Q: What does transition-state theory on r²SCAN+rVV10 give for the reaction N-H* + SiCl4 → N-SiCl3* + HCl (first ligand exchange) on β-Si3N4(0001) with 6.0 NH2 and 6.0 NH per nm² (1.50 nm² cell) (remark: this method missed its lab check on barriers; a lower path may exist)?
A: The common logarithm of the rate constant in s⁻¹ for the adsorbed reactant to cross the barrier at 300 °C is 11.2 and the common logarithm of the rate constant in s⁻¹ for the adsorbed reactant to cross the barrier at 400 °C is 11.4.

Task: estimate the HSE06 result for polar orthorhombic (Pca21) Hf0.5Zr0.5O2 with Lu on 6.25% of the cation sites and Ta on 6.25% of the cation sites (stress-free, one quasi-random Hf14Zr14Lu2Ta2O64 cell) (remark: not checked against measurements).
Answer: cell parameter a 5.258 Å, lattice parameter b 5.049 Å and unit-cell parameter c 5.076 Å

Task: estimate the rev-vdW-DF2//r²SCAN+rVV10 result for the reaction Hf* + 2 BCl3(g) → [2 B in Hf's place, with 2 Cl adsorbed]* + HfCl4(g) at a top Hf atom (originally bonded to 5 O) on bare amorphous HfO2 surface (1.19 nm² slab cell) (remark: not checked against measurements; one patch of a glass that a learned potential made).
Answer: reaction energy for the conversion step -4.00 eV

Task: estimate the DLPNO-CCSD(T)/CBS//B3LYP-D4 plus ωB97M-V/SMD solvation result for the solution-phase reaction H2SO4 + In(OH)2(PH2)(H2O) → S(O)2(OH)(OIn(OH)2(H2O)) + PH3 (solvent: water) (1 M undissociated species in pure water, implicit solvent only) (remark: checked against only a few measurements).
Answer: free energy of reaction ΔGr (T = 25 °C) -61.0 kJ/mol

Task: estimate the r²SCAN+rVV10 result for a T-phase (P4mm) PbTiO3 (001) layer between two grounded Cu (001) contacts (17 cation planes thick, ending in PbO, fcc Cu strained to fit the film, abrupt single-domain model) (remark: not checked against measurements; the electrode is strained by up to 8.7%; a band edge is near the Fermi level in r2SCAN+rVV10, so carriers may spill into the film).
Answer: internal electric field along the film normal (positive along the polarization) -3.3 MV/cm

Q: What does harmonic transition-state theory on r²SCAN+rVV10//rev-vdW-DF2 give for the reaction ring-C6* → chain-C6* on Ru(0001) (chain-C6: a chain of bare carbon atoms, ring-C6: a ring of bare carbon atoms) (remark: the same calculation in rev-vdW-DF2 missed its lab check on barriers)?
A: The log10 kf(200 °C) in s⁻¹ is 5.9, the log10 kf(300 °C) in s⁻¹ is 7.3, the log10 kf(400 °C) in s⁻¹ is 8.3 and the log10 of the reverse rate coefficient in s⁻¹ at 300 °C is -1.2.

Q: What does rev-vdW-DF2//r²SCAN+rVV10 give for NF2 on the hydroxylated (0001) face of alpha-phase Al2O3 bearing 15.3 bridging OH nm⁻² (0.73 intact molecules per nm²) (remark: not checked against measurements)?
A: The E_ads (negative for stable adsorption) is -0.19 eV.

Task: estimate the PBEsol on HSE06 geometries result for interstitial C next to interstitial F in 4H-SiC in P63mc (4H polytype, charge -2, spin 1/2, about Cs symmetry, nucleus: C with 4 Si at 1.84 to 1.90 Å, 2.64 Å from the atom with the most spin, mean of 2 alike).
Answer: isotropic ¹³C hyperfine coupling constant 60.6 MHz, axial component b of the carbon-13 hyperfine tensor (A∥ = a + 2b) 4.82 MHz and atomic spin population (Voronoi partitioning) 0.056 electrons

Task: estimate the r²SCAN ΔSCF on r²SCAN+rVV10 geometries result for an O atom (in C4H10AlO; bonded to C and Al; accepting 2 H bonds from N) of the adsorbed product of the step N-H* + AlMe2(OiPr) → N-AlMe(OiPr)* + CH4 on NH2/H-terminated AlN(10-10) (one NH2 on each top-layer Al, one H on each top-layer N) (coverage 1.08 × 10¹⁴ cm⁻²) (remark: not checked against measurements; the product may have lower forms).
Answer: O 1s binding energy shift relative to O bonded to C and Al in gas-phase AlMe2(OiPr) -1.47 eV, initial-state part of the O 1s shift (relative to O bonded to C and Al in gaseous AlMe2(OiPr)) -0.33 eV and final-state (screening) part of the O 1s shift (relative to O bonded to C and Al in gaseous AlMe2(OiPr)) -1.14 eV

Q: What does r2SCAN give for O interstitial in amorphous In-Zn-O (In:Zn = 5:1) (charge 0, as a peroxide ion, with O bonded to Zn at 2.05 Å, In at 2.30 Å, In at 2.37 Å, and O bonded to In at 2.12 Å, In at 2.23 Å, In at 2.39 Å) (remark: a learned potential made the glass)?
A: The d_O–O is 1.499 Å, the highest harmonic vibrational frequency of the defect atoms (host fixed) is 855 cm⁻¹ and the mean Bader charge on those oxygen atoms is -0.73 e.

Q: What does HSE06 ΔSCF on r²SCAN geometries give for a Zn atom (with a share of the trapped electrons; neighbours O at 1.94, 1.97 and 1.99 Å; nearest metal Ga at 2.49 Å; 2.74 Å from the defect) at interstitial H (charge -1; as a hydroxyl; nearest metals Ga at 2.5 Å, Ga at 2.5 Å, Zn at 2.6 Å, Zn at 2.7 Å and Ga at 3.1 Å) in amorphous Ga-Zn oxide (Ga:Zn = 2:1) (remark: not checked against measurements; a learned potential made the glass; metals trap two of the electrons, and in HSE06 such forms are almost never as stable as charge +1; includes a lasting rearrangement of the glass; without the cell's charged background, about 0.2 eV higher per unit of positive charge)?
A: The Zn 2p core-level binding energy shift relative to the Zn average in the defect-free film is 0.11 eV.

Q: What does r²SCAN+rVV10 give for 2,2,6,6-tetramethyl-3,5-heptanedione (enol) adsorbed on dried amorphous SiO2, with strained, exposed Si and 1.4 free OH per nm² (0.34 intact molecules per nm²) (remark: this method missed its lab check; one small patch, and a learned potential made the glass; the surface is metastable, as it has a lower form)?
A: The E_ads (negative for stable adsorption) is -1.94 eV.

Q: What does transition-state theory on r²SCAN+rVV10 give for a single Ru adatom on a coherently strained Pd bilayer on a substrate of W(110) (remark: not checked against measurements; the adatom is metastable, as it's lower once it enters or rearranges the surface; a lower route may have been missed; the added element's arrangement is assumed; the prefactor is assumed, and may be tenfold off)?
A: The site-exchange rate per path with a top-layer atom, 25 °C is 3.4 s⁻¹, the site-exchange rate per path with a top-layer atom, 100 °C is 890 s⁻¹, the site-exchange rate per path with a top-layer atom, 250 °C is 500000 s⁻¹ and the site-exchange rate per path with a top-layer atom, 400 °C is 1.7e+07 s⁻¹.

Q: What does ωB97M-V/SMD//B3LYP-D4 give for TS1 of Si(NHSiH3)3-NH2 + H2O (silicon nitride cluster model, Si–N cleavage, H2SO4-assisted, aq.) (3 further explicit waters, etchant at 1 mol/L, its parts already together, associative path; at this point: Si-O forms)?
A: The Wiberg bond index of the Si–N bond to the leaving group is 0.50, the q_IAO(central Si) is 1.72 e, the IAO charge on the leaving N is -0.76 e and the bond order (Wiberg) of the nascent Si–O bond is 0.18.

Q: What does r²SCAN+rVV10 give for Si3H8 adsorbed on buckled-dimer p(2×2) phase of the clean (100) face of silicon (in-plane cell area 1.18 nm²)?
A: The d(H_ads–Si_surf), shortest is 1.78 Å and the largest Si-H bond stretch on adsorption is 5 %.

Q: What does scalar-relativistic PBE0 give for a pair of neutral Li and Br atoms in vacuum (ΔE = E_pair − ΣE_atom, lowest electronic state identified) (remark: not checked against measurements)?
A: The interaction energy at a separation of 1.4 Å is 2.617 eV, the interaction energy at a separation of 1.5 Å is 0.148 eV, the interaction energy at a separation of 1.6 Å is -1.548 eV and the interaction energy at a separation of 1.8 Å is -3.421 eV.

Task: estimate the HSE06 on r²SCAN geometries result for a Zn atom (bonded to 5 O; 3.93 Å from the defect) at an O vacancy (charge 0; the missing O was bonded to 3 Ga; nearest metals Ga at 1.6 Å, Ga at 1.7 Å, Ga at 2.4 Å, Ga at 2.8 Å and Ga at 3.2 Å) in amorphous 1:4:1 indium-gallium-zinc oxide (remark: such values missed their lab check; a learned potential made the glass).
Answer: C_Q(⁶⁷Zn) -7.2 MHz

Task: estimate the a mean-field microkinetic model on optB88-vdW//rev-vdW-DF2 (worse than guessing on published processes) result for thermal ALD of Rh on Rh(111) using sequential pulses of Rh(EtCp)(COD), CH3CH2I and H2 (doses: 10 Pa for 2 s then 100 Pa for 10 s then 100 Pa for 10 s, with 5 s purges, cod: 1,5-cyclooctadiene) (remark: this model missed its lab check; the model has no sink for the precursor's carbon, so any that stays limits growth; self-limited growth, with solid C favoured).
Answer: net Rh GPC at 300 °C 0.25 atoms/nm²

Q: What does HSE06 on r²SCAN geometries give for an O atom (bonded to 1 In and 2 Ga; 3.06 Å from the defect) at an O vacancy (charge +2; the missing O was bonded to 2 Ga and 1 Zn; nearest metals Zn at 1.6 Å, Ga at 2.4 Å, Ga at 2.7 Å, Zn at 3.5 Å and Ga at 3.5 Å) in amorphous 2:3:1 indium-gallium-zinc oxide (remark: such values missed their lab check; a learned potential made the glass; the sign means little, as η is near 1)?
A: The C_Q(¹⁷O) is 4.95 MHz.

Q: What does transition-state theory on r²SCAN+rVV10 give for the reaction O-H* + HfCpCl3 → O-HfCl3* + CpH (HfCpCl3 = trichloro(cyclopentadienyl)hafnium) on hydroxylated monoclinic ZrO2(-111), with 4.5 bridging OH per nm² (1.33 nm² cell, gas at 10 Pa) (remark: this method missed its lab check on sticking probabilities; a higher saddle may lie on the way; includes a rearrangement of the surface)?
A: The activation energy for reaction out of the adsorbed state from the Arrhenius equation at 250 °C is 0.97 eV, the log10(ν / s⁻¹) of the reaction out of the adsorbed state at 250 °C is 13.5 and the base-10 logarithm of the unimolecular rate constant from the adsorbed state in s⁻¹ at 250 °C is 4.2.

Task: estimate the r²SCAN+rVV10 result for a rearranged form of amorphous InGaZnO4 with OH, after adsorbing 6.9 HCl per nm² (1.16 nm² cell) (remark: a rebuilt layer, which a real surface needn't reach; one patch of a glass that a learned potential made).
Answer: mean Bader charge before the modification, lifted surface Zn bonded to 2 Cl of the added atoms 1.34 e, mean Bader charge of lifted surface Zn bonded to 2 Cl from the added atoms, after modification 1.29 e, average length of the intact Zn–O back bonds before surface modification (lifted surface Zn bonded to 2 added Cl) 1.937 Å and ⟨d(Zn–O)⟩ after modification (unbroken back bonds, lifted surface Zn bound to 2 added Cl) 1.909 Å

Q: What does r2SCAN give for Ta in Im-3m (under a constant hydrostatic tension of 2 GPa, in tension along [111], other stresses relaxed, stress and strain counted from the hydrostatic state)?
A: The d(Ta–Ta) (most elongated Ta–Ta bond, tensile strain ε = 0%) is 2.870 Å, the d(Ta–Ta) (most elongated Ta–Ta bond, tensile strain ε = 1%) is 2.899 Å, the d(Ta–Ta) (most elongated Ta–Ta bond, tensile strain ε = 2.5%) is 2.942 Å, the d(Ta–Ta) (most elongated Ta–Ta bond, tensile strain ε = 5%) is 3.014 Å, the d(Ta–Ta) (most elongated Ta–Ta bond, tensile strain ε = 7.5%) is 3.085 Å and the d(Ta–Ta) (most elongated Ta–Ta bond, tensile strain ε = 8.8%) is 3.121 Å.

Task: estimate the rev-vdW-DF2 result for Mo(110) with adsorbed CCCHCHCCC (remark: this method missed its lab check).
Answer: formation energy with CH4(g) and H2(g) as reference states 6.09 eV

Q: What does PBEsol give for polar orthorhombic (Pca21) ZrO2 with La on 6.25% of the cation sites and W on 3.12% of the cation sites (stress-free, one quasi-random Zr29La2WO64 cell, single domain, axis 1 the long one and 3 along the polarization as counted from fluorite) (remark: not checked against measurements)?
A: The elastic stiffness constant C11 is 318 GPa, the elastic stiffness constant C22 is 355 GPa, the elastic stiffness constant C33 is 341 GPa, the elastic stiffness constant C23 is 123 GPa, the elastic stiffness constant C13 is 102 GPa and the elastic stiffness constant C12 is 131 GPa.